HfSnGe2O8 in Cmm2, +2.4% biaxial strain in the (010) plane | mBJ | electron effective mass: 0.33 m_e
SiGe in C2/m, -0.75% biaxial strain in the (100) plane | GLLB-SC (remark: doubtful) | electron effective mass: 0.28 m_e
NaLiC2 in Imm2, +1% biaxial strain in the (010) plane | PBE | electron effective mass: 0.80 m_e
NaCl-type BaO | LDA | electron effective mass: 0.51 m_e [experiment: BaO (phase not stated): electron mass = 0.59 m_e (600 K, Hall mobility)]
ScInN2 in P3m1 | LAK | electron effective mass: 0.23 m_e
Sc7InN8 in P2/m | PBE (remark: doubtful) | electron effective mass: 0.27 m_e
CdF2, free-standing 2D crystal, +3% biaxial strain in its plane | PBE | electron effective mass: 0.55 m_e
B6N5P in Cm | PBEsol | electron effective mass: 0.43 m_e